DFT results

According to MS-PBEl, orthorhombic OsO<sub>2</sub>BrCl (space group Fmm2) has a theoretical bandgap energy of 0.00 eV.